CH3-terminated Si(111) (one CH3 per surface Si atom), surface C atom (bonded to 3 H, and to F of the adsorbate; 2.6 Å above the adsorbate-free surface's top heavy atom) beside reacted F2 (split into CH3F (with CH3 from the slab, with no bond to the surface) and F (on Si)), coverage 0.87 per nm² / r²SCAN on r²SCAN+rVV10 geometries (remark: other products may be lower) / ground-state Bader charge of C 0.54 e / atoms-in-molecules (AIM) charge on C with the core vacancy present and its charge counted -0.44 e
clean monoclinic HfO2(001) surface, C atom (bonded to H, 2 C and Ru; one of 8 alike) of intact adsorbed RuCp2, coverage 0.95 per nm² / r²SCAN on r²SCAN+rVV10 geometries (remark: the surface is metastable, as it has a lower form; a bond of the surface opens) / ground-state Bader charge of C -0.13 e / atoms-in-molecules (AIM) charge on C with the core vacancy present and its charge counted -1.19 e / gain in QTAIM electron population of the adsorbate due to the core hole (exaggerates the charge transfer) 0.11 / peak-to-peak variation of the initial-state carbon 1s shift among like atoms 0.13 eV